Calculated properties

| Compound | System | Method | Remark | BE(Hf 4f7/2) relative to E$_{vac}$ of the surface prior to adsorption (single-line experimental calibration) [eV] |
|---|---|---|---|---|
| hydroxylated monoclinic HfO2(001), with 7.6 bridging OH per nm² | Hf atom (bonded to 4 N, and to 2 O of the surface) of intact adsorbed Hf(NMe2)4, coverage 0.95 per nm² | HSE06 ΔSCF on r2SCAN+rVV10 geometries | its lab check passed, but had no case like this; its calibration, in a metal, may not carry over; at best metastable, as a reacted form is lower; less sure for a transition metal in a compound | 20.85 |